Task: estimate the DFT-PBEsol result for La₃Cu₂O₇ (I4/mmm, No. 139).
Answer: average DOS within approximately ±0.4 eV of the Fermi level 0.199 states/eV per atom, isotropic shear modulus μ (Hill approximation) 74.02 GPa, Hill-averaged Young's modulus 194.5 GPa, C11 292.8 GPa, C12 102.8 GPa and C13 125.7 GPa

Q: What does DFT (r2SCAN) give for a sheet of AlOCl (on the lattice of VOCl)?
A: The electron affinity (EA) is 2.33 eV.

Task: estimate the hybrid DFT (HSE06) result for CsGdSeS (P2/m, No. 10).
Answer: magnetic moment 1.75 μ_B/atom

Task: estimate the DFT (r2SCAN) result for TaAsTe (Immm, No. 71).
Answer: V/N 21.2 Å3/atom